Simulation summary

Sr4HfO6 [R-3c], neutral H interstitial, 44-atom cell by hybrid DFT (HSE06) → computed maximum bandgap in the neighbourhood of the Fermi energy 5.063 eV, computed E$_{LUMO}$ − E$_{HOMO}$ 0.000 eV, largest atomic spin magnetic moment 0.052 μB
monoclinic Ti$_5$V$_3$C$_2$N$_2$ [Cm], B-for-C substitution (next to 3 Ti and 3 V), sublattice concentration 1/4 by r2SCAN+D3(BJ) → substitution energy 1.1 eV
trigonal SrMoF$_6$ [P312] by DFT (r2SCAN) → computed maximum bandgap in the neighbourhood of the Fermi energy 0.887 eV, computed E$_{LUMO}$ − E$_{HOMO}$ 0.584 eV
monoclinic Pd$_5$S$_2$ (0 0 1) surface [C2/c], d$_{slab}$ = 13.4 Å by DFT (r2SCAN) → WF 5.1 eV
ScSbSe2Te, sheet by DFT (r2SCAN) → length of lattice vector a 4.002 Å, unit-cell parameter b 10.85 Å, vertical distance between the top and bottom atoms 6.950 Å
AuBi2Sb [R-3m], (11-20) surface, 10.7 Å film by DFT-PBEsol (remark: doubtful) → density of states within about 0.2 eV of the Fermi energy 0.449 states/eV per atom
orthorhombic MnPd$_{11}$ [Immm], Ag-for-Pd substitution (site 2 of 5), sublattice concentration 1/33 by DFT-PBEsol (remark: not the ground state) → substitution energy 0.1 eV
tetragonal Au$_3$Ag$_2$ [I4/mmm], neutral antisite Ag on the Au sublattice (next to 8 Ag and 4 Au), supercell size: 25 atoms, chemical potential limit: Ag-rich by rMS-RPBEl (remark: doubtful: it includes the strain energy of another functional's geometry) → formation energy E$_f$ 0.0 eV
Zr3Sn [Pm-3m], (111) surface, 15.3 Å film by DFT-PBEsol → computed E$_{gap}$ 0.0 eV; vs lab value: bulk Zr3Sn (A15, Pm-3n): band gap 0 eV (a metal, no gap)
rhombohedral BeHgS$_2$ [R3m] by hybrid DFT (HSE06) → computed minimum vertical band gap 1.869 eV
Ni3CuAl6 [P3m1], Zn substituting for Cu, 1 in 4 by hybrid DFT (HSE06) → density of states within about 0.4 eV of the Fermi energy 0.172 states/eV per atom
tetragonal Li$_2$MnSnSe$_4$ [I-4], neutral Se-site vacancy, vs. pure elements, 32 atoms/cell by DFT (r2SCAN) → formation energy E$_f$ 2.1 eV
monoclinic Cu$_2$HgSiSSe$_3$ (0 1 0) surface [Cm], d$_{slab}$ = 12.0 Å by DFT-PBEsol → E$_{surf}$ 0.5 J/m^2
tetragonal ZrGa$_2$Al (1 0 0) surface [I-4m2], d$_{slab}$ = 7.7 Å by hybrid DFT (HSE06) (remark: doubtful: it includes the strain energy of another functional's geometry) → E$_{surf}$ 1.7 J/m^2
monoclinic ordered HgSe$_{0.75}$S$_{0.25}$ [Pm] by r2SCAN+D3(BJ) → formation energy per atom -0.2 eV/atom
rhombohedral NaLaSe$_2$ [R-3m] by DFT (LDA) → atomic volume 27 Å³ per atom
trigonal Hg$_2$NbF$_6$ (10-10) surface [P-31m], d$_{slab}$ = 17.3 Å by DFT (r2SCAN) → density of states within about 0.2 eV of the Fermi energy 0.104 states/eV per atom
trigonal RbMnO$_6$I [P312], neutral H in an interstitial position, vs. pure elements, 27 atoms/cell by DFT (r2SCAN) (remark: doubtful) → formation energy E$_f$ 0.0 eV
Co6Hf2ZrSi6 [Fmmm] by DFT (r2SCAN) → density of states within about 0.4 eV of the Fermi energy 0.486 states/eV per atom
cubic TaMn$_2$Ge (1 1 0) surface [Fm-3m], d$_{slab}$ = 4.2 Å by hybrid DFT (HSE06) (remark: doubtful: it includes the strain energy of another functional's geometry) → E$_{surf}$ 1.6 J/m^2
NbSn4S6Se4 [P3m1], Cl substituting for S (site 2 of 6), 1 in 24 by r2SCAN+rVV10 → density of states within about 0.4 eV of the Fermi energy 0.237 states/eV per atom
Nb6PtGa [I4/mmm], (100) surface, 11.9 Å film by r2SCAN+SOC → WF 4.6 eV
hexagonal YbZnPb (10-10) surface [P6$_3$mc], d$_{slab}$ = 8.1 Å by DFT-PBEsol → density of states within about 0.2 eV of the Fermi energy 2.189 states/eV per atom
NbVO5 [Pmn21], Mo substituting for Nb, 12.5% Mo by PBEsol+DMFT → largest screened d-shell local moment in the paramagnetic phase 0.976 μB, largest instantaneous d-electron local moment 1.647 μB
hexagonal ordered CaMg$_{1.5}$Zn$_{0.5}$ [P6$_3$/mmc], neutral Mg-site vacancy, vs. pure elements, 36 atoms/cell by hybrid DFT (HSE06) (remark: doubtful: it includes the strain energy of another functional's geometry) → formation energy E$_f$ 1.0 eV
cubic Rh$_3$Sn (1 1 1) surface [Pm-3m], d$_{slab}$ = 6.8 Å by DFT (r2SCAN) → E$_{surf}$ 1.4 J/m^2
hexagonal HfZr$_2$ (10-10) surface [P6/mmm], d$_{slab}$ = 17.1 Å by hybrid DFT (HSE06) → density of states within about 0.2 eV of the Fermi energy 0.653 states/eV per atom
monoclinic CoNi$_5$ (0 0 1) surface [P2/m], d$_{slab}$ = 12.0 Å by EAM (force field) → E$_{surf}$ 2.2 J/m^2
spinel Mg$_2$VO$_4$, Ga-for-Mg substitution, sublattice concentration 1/8 by DFT-PBEsol → length of lattice vector a 8.330 Å, mean dopant-site bond length (CN = 6) 2.009 Å, change in average atomic volume 0.096 %
triclinic Y$_2$Sc$_4$As$_3$Te$_3$ [P-1] by MACE-MPA-0 (machine-learned potential) → transverse sound velocity v$_t$ of the polycrystalline aggregate 2.811 km s⁻¹, θ$_D$ from elastic constants 319.9 K
Ba2PtCu [R3m], (11-20) surface, 6.7 Å film by r2SCAN+SOC → density of states within about 0.2 eV of the Fermi energy 0.659 states/eV per atom
monoclinic MnFe$_2$Pt$_8$ [C2/m] by hybrid DFT (HSE06) (remark: doubtful: it includes the strain energy of another functional's geometry) → formation energy per atom -0.5 eV/atom